Calculated properties

We ran DFT-PBEsol on InAl3P3Sb (space group P3m1) (constrained to the InAl3P3As lattice) and found that its lowest optical phonon at the zone centre (negative if imaginary) is 37.58 cm⁻¹.